Computed values

BEEF-vdW predicts that CaAl2Ga4 (space group I4/mmm) has a formation energy of -0.14 eV per atom. GGA-PBEsol predicts that Ga2B2AsBi3 (space group C2) has a lowest optical phonon at the zone centre (negative if imaginary) of 48.68 cm⁻¹. GGA-PBEsol predicts that Ba3Sr3AsP2Br3 (space group Cm) (remark: doubtful) has a mean electron effective mass of 0.45 electron masses. EAM (force field) gives Zr8Co2NiPt (space group P422) an elastic constant C44 of 47.11 GPa, a Poisson's ratio (Hill average) of 0.387, a longitudinal speed of sound in a polycrystal of 4.581 km/s, a transverse speed of sound in a polycrystal of 1.970 km/s and an elastic Debye temperature of 249.3 K.